Computed values

Task: estimate the LAK with a full core hole on r2SCAN geometries result for a hydroxyl's O at interstitial H (charge +1) in In-Ga-Zn oxide (amorphous, 1:3:2 metal atomic ratio) (remark: such values missed their lab check; a learned potential made the glass; some sites include a lasting rearrangement of the glass).
Answer: 1σ(ΔE_centroid) for O K-edge absorption over 35 sites 0.26 eV, O K-edge NEXAFS centroid shift from the defect-free reference at the same atom, averaged over 3 sites with 2 Ga nearest neighbors 0.81 eV, O K-edge absorption centroid shift relative to the same atom without the defect, averaged over the 5 sites coordinated by 1 Ga and 1 Zn 0.86 eV, O K-edge absorption centroid shift relative to the same atom without the defect, averaged over the 3 sites coordinated by 1 Ga and 2 Zn 1.11 eV, O K-edge absorption centroid shift relative to the same atom without the defect, averaged over the 6 sites coordinated by 1 In and 1 Ga 0.99 eV and ΔE_centroid(O K-edge), defect minus pristine at the same atom, mean of 4 sites bonded to 1 In, 1 Ga and 1 Zn 0.75 eV